First-principles data

| Formula | Symmetry | Case | Method | Remark | Result |
|---|---|---|---|---|---|
| Zr5Ta3Co2Ni2 | Cm | - | PBEsol | - | calculated band gap 0.00 eV |
| In3AlP3As | Cm | point defect v_In^0 (site 2 of 2), 32-atom supercell | r2SCAN | - | calculated gap between filled and empty levels 0.000 eV |
| W2MoCrN4 | P-6m2 | point defect C_i^0, 32-atom host supercell, chemical potentials taken from the elemental phases | optB88-vdW | doubtful: it includes the strain energy of another functional's geometry | formation energy 4.29 eV |
| (110) Ba2Sn3O8 surface | C2/m | 17.1 Å slab | r2SCAN | - | surface energy 0.86 J/m² |
| (100) Cr2As surface | P4/nmm | 8.7 Å slab | PBEsol | doubtful | magnetic moment 1.00 μB per atom |
| half-Heusler TiNiGe | F-43m | - | r2SCAN+rVV10 | - | volume 14.7 Å³ per atom |
| WTiO4 | P21 | (001) surface, 10.1 Å film | HISS+SOC | - | ionization energy 6.40 eV |
| Fe6Ga2N | P4/mmm | point defect S_N, 1/4 substitution | OFR2 | - | density of states within about 0.4 eV of the Fermi level 0.727 states/eV per atom; spin polarisation near the Fermi level -25.05 %; net spin moment of the cell 53.73 μB; largest spin moment on one atom 2.530 μB |